C24H32O5 (space group P1) was studied in r2SCAN+rVV10 shifted to the HSE06 gap, where its refractive index at 589 nm (at 46° from a) equals 1.62, its refractive index at 589 nm (at 29° from b) equals 1.65 and its refractive index at 589 nm (at 45° from a) equals 1.78. Ba2FeO4 (space group P21/c) was studied in r2SCAN+U, where its mean Bader basin volume (Ba) equals 23.8 Å³, its mean Bader basin volume (Fe) equals 8.8 Å³ and its mean Bader basin volume (O) equals 15.7 Å³.